First-principles data

Si<sub>52</sub>N<sub>56</sub>H<sub>16</sub> supercell representing Si-rich amorphous SiN:H with 13 at% H, reaction Si-H + H2O → Si-OH + H2 of one molecule with one Si-H bond, at one 1.48 Å bond picked as typical, with the attacked Si bonded to 1 H and 3 N, and the leaving H to 1 Si, before the molecule comes by r²SCAN+rVV10 (remark: the glass is a bond-switching model) -> net charge on the attacked Si by Bader partitioning 3.01 e, Bader charge of the leaving hydrogen -0.68 e
SiOCN glass (H atomic fraction 11%, model stoichiometry Si<sub>40</sub>O<sub>40</sub>N<sub>18</sub>C<sub>10</sub>H<sub>14</sub>), reaction Si-N + HCl → Si-Cl + H-N of one molecule with one Si-N bond, at one 1.74 Å bond picked as typical, with the attacked Si bonded to 3 O and 1 N, and the leaving N to 1 H and 2 Si at angles of 107° and 139° to the bond, at the transition state by r²SCAN+rVV10 (remark: the glass is a bond-switching model; the attacked bond doesn't fully break) -> net charge on the attacked Si by Bader partitioning 3.21 e, Bader charge of the leaving nitrogen -1.81 e, Bader charge of the molecule-derived Cl -0.57 e, net Bader charge on the transferring H 0.43 e
carbon-bridged OSG (SiCOH) with bridging CH<sub>2</sub>:O = 1:3 (model Si<sub>32</sub>C<sub>16</sub>O<sub>48</sub>H<sub>32</sub>), reaction Si-O + HCl → Si-Cl + H-O of one molecule with one Si-O bond, at one 1.62 Å bond picked as typical, with the attacked Si bonded to 3 O and 1 C, and the leaving O to 2 Si at an angle of 142° to the bond, before the molecule comes by r²SCAN+rVV10 (remark: the glass is a bond-switching model) -> net charge on the attacked Si by Bader partitioning 3.17 e, Bader charge of the leaving oxygen -1.64 e
F-doped silicon oxide (SiOF) with 7 at.% F (amorphous Si<sub>36</sub>F<sub>8</sub>O<sub>68</sub> model), reaction Si-F + H2 → Si-H + HF of one molecule with one Si-F bond, at one 1.58 Å bond picked as typical, with the attacked Si bonded to F at 1.58, O at 1.61, O at 1.61 and O at 1.61 Å, and the leaving F to 1 Si, in the product by r²SCAN+rVV10 (remark: the glass is a bond-switching model) -> net charge on the attacked Si by Bader partitioning 3.12 e, Bader charge of the molecule's attacking hydrogen -0.65 e
H-free amorphous silicon oxycarbide with 9 at.% C (Si<sub>42</sub>C<sub>10</sub>O<sub>64</sub> model), reaction Si-C + HF → Si-F + H-C of one molecule with one Si-C bond, at one 1.89 Å bond picked as typical, with the attacked Si bonded to 2 O and 2 C, and the leaving C to 4 Si at angles of 84°, 103° and 112° to the bond, with the molecule beside it, before it reacts by r²SCAN+rVV10 (remark: the glass is a bond-switching model) -> net charge on the attacked Si by Bader partitioning 3.02 e, Bader charge of the leaving carbon -2.69 e, Bader charge of the molecule-derived F -0.78 e, net Bader charge on the transferring H 0.74 e
Si<sub>27</sub>C<sub>18</sub>O<sub>45</sub>H<sub>54</sub> supercell representing low-k OSG (SiCOH) with 2 terminal methyls per 3 Si, reaction Si-CH3 + H2S → Si-SH + CH4 of one molecule with one Si-CH3 bond, product of attack on Si bonded to 3 O and 1 C, at one 1.83 Å bond chosen for a low-energy TS, the leaving C linked to 3 H and 1 Si with angles of 111°, 111° and 111° to that bond by r²SCAN+rVV10 (remark: the glass is a bond-switching model) -> net charge on the attacked Si by Bader partitioning 3.13 e, Bader charge of the molecule-derived S -0.69 e
a-SiCN:H with 21 at.% H (modeled as Si<sub>46</sub>N<sub>32</sub>C<sub>26</sub>H<sub>28</sub>), reaction Si-C + NH3 → Si-NH2 + H-C of one molecule with one Si-C bond, reactant state with the molecule at one bond selected as typical: 1.9 Å long, 2 N and 2 C on the attacked Si, 2 H and 2 Si on the outgoing C, whose other bonds lie at 107°, 110° and 112° to it by r²SCAN+rVV10 (remark: the glass is a bond-switching model; other bonds change too) -> net charge on the attacked Si by Bader partitioning 2.82 e, Bader charge of the leaving carbon -1.37 e, Bader charge of the molecule-derived N -1.51 e, net Bader charge on the transferring H 0.47 e
hydrogenated amorphous silicon nitride (SiN:H) with 20% H (modelled as Si44N62H26), reaction Si-N + HF → Si-F + H-N of one molecule with one Si-N bond, at one 1.76 Å bond picked as typical, with the attacked Si bonded to 4 N, and the leaving N to 3 Si at angles of 120° and 122° to the bond, with the molecule beside it, before it reacts by r²SCAN+rVV10 (remark: the glass is a bond-switching model) -> net charge on the attacked Si by Bader partitioning 3.08 e, Bader charge of the leaving nitrogen -2.29 e, Bader charge of the molecule-derived F -0.80 e, net Bader charge on the transferring H 0.69 e
Si<sub>2</sub>N<sub>2</sub>O with an amorphous structure, reaction Si-N + HF → Si-F + H-N of one molecule with one Si-N bond, post-reaction structure, one 1.75 Å bond selected for a low transition state, 4 N on the attacked Si, 3 Si on the leaving N, angles to that bond at N of 115° and 154° by r²SCAN+rVV10 (remark: a learned potential made the glass; the attacked bond doesn't fully break) -> net charge on the attacked Si by Bader partitioning 3.12 e, Bader charge of the leaving nitrogen -2.02 e, Bader charge of the molecule-derived F -0.87 e, net Bader charge on the transferring H 0.50 e
amorphous SiBCN with 8% H (modelled as Si28B24N54C8H10), reaction Si-C + HBr → Si-Br + H-C of one molecule with one Si-C bond, at one 1.89 Å bond picked for a low transition state and as typical, with the attacked Si bonded to 2 N and 2 C, and the leaving C to 1 B and 3 Si at angles of 81°, 103° and 115° to the bond, before the molecule comes by r²SCAN+rVV10 (remark: the glass is a bond-switching model) -> net charge on the attacked Si by Bader partitioning 2.94 e, Bader charge of the leaving carbon -2.74 e
SiO<sub>2</sub> with an amorphous structure, reaction Si-O + H2S → Si-SH + H-O of one molecule with one Si-O bond, before reaction, molecule next to a 1.61 Å scissile bond chosen as representative, where the attacked silicon has 4 O ligands and the leaving oxygen binds 2 Si at 158° to the bond by r²SCAN+rVV10 (remark: a learned potential made the glass) -> net charge on the attacked Si by Bader partitioning 3.27 e, Bader charge of the leaving oxygen -1.64 e, Bader charge of the molecule-derived S 0.07 e, net Bader charge on the transferring H -0.01 e
low-k organosilicate glass (SiCOH) with a 1:3 CH3:Si ratio (Si<sub>30</sub>C<sub>10</sub>O<sub>55</sub>H<sub>30</sub> supercell), reaction Si-CH3 + H2O → Si-OH + CH4 of one molecule with one Si-CH3 bond, at one 1.83 Å bond picked for a low product, with the attacked Si bonded to 3 O and 1 C, and the leaving C to 3 H and 1 Si at angles of 109°, 112° and 113° to the bond, with the molecule beside it, before it reacts by r²SCAN+rVV10 (remark: the glass is a bond-switching model) -> net charge on the attacked Si by Bader partitioning 3.14 e, Bader charge of the leaving carbon -0.71 e, Bader charge of the molecule-derived O -1.26 e, net Bader charge on the transferring H 0.63 e
P-doped amorphous SiO2 (PSG) with eight Si atoms for every P atom (simulation cell Si<sub>32</sub>P<sub>4</sub>O<sub>74</sub>), reaction Si-O + H2O → Si-OH + H-O of one molecule with one Si-O bond, product state for one 1.62 Å Si–O bond chosen for a low-energy transition state, attacked Si bonded to 4 O, leaving O bonded to 2 Si with a bond angle of 132° by r²SCAN+rVV10 (remark: the glass is a bond-switching model) -> net charge on the attacked Si by Bader partitioning 3.26 e, Bader charge of the leaving oxygen -1.47 e, Bader charge of the molecule-derived O -1.47 e, net Bader charge on the transferring H 0.68 e
a-SiCN:H with 39 at.% H (modeled as Si<sub>36</sub>N<sub>22</sub>C<sub>28</sub>H<sub>54</sub>), reaction Si-N + H2S → Si-SH + H-N of one molecule with one Si-N bond, at one 1.79 Å bond picked for a low product, with the attacked Si bonded to 4 N, and the leaving N to 3 Si at angles of 112° and 127° to the bond, in the product by r²SCAN+rVV10 (remark: the glass is a bond-switching model) -> net charge on the attacked Si by Bader partitioning 3.02 e, Bader charge of the leaving nitrogen -2.01 e, Bader charge of the molecule-derived S -0.65 e, net Bader charge on the transferring H 0.45 e
a-SiC:H (42 at.% H, Si<sub>40</sub>C<sub>44</sub>H<sub>60</sub>), reaction Si-C + H2O → Si-OH + H-C of one molecule with one Si-C bond, at one 1.88 Å bond picked as typical, with the attacked Si bonded to 4 C, and the leaving C to 2 H and 2 Si at angles of 107°, 108° and 111° to the bond, with the molecule beside it, before it reacts by r²SCAN+rVV10 (remark: the glass is a bond-switching model) -> net charge on the attacked Si by Bader partitioning 2.72 e, Bader charge of the leaving carbon -1.42 e, Bader charge of the molecule-derived O -1.25 e, net Bader charge on the transferring H 0.60 e
amorphous Si4O5N2, reaction Si-N + NH3 → Si-NH2 + H-N of one molecule with one Si-N bond, at one 1.71 Å bond picked as typical, with the attacked Si bonded to 1 O and 3 N, and the leaving N to 3 Si at angles of 113° and 119° to the bond, in the product by r²SCAN+rVV10 (remark: a learned potential made the glass; the attacked bond doesn't fully break) -> net charge on the attacked Si by Bader partitioning 3.14 e, Bader charge of the leaving nitrogen -2.05 e, Bader charge of the molecule-derived N -1.62 e, net Bader charge on the transferring H 0.49 e